Calculations on the (100) facet of YRhGe2 (Immm) with r2SCAN yield a surface energy of 1.50 J/m2. Calculations on the (11-1) facet of Sr2MgGe2N2 (P2_1/m) with r2SCAN yield a surface energy of 0.60 J/m2.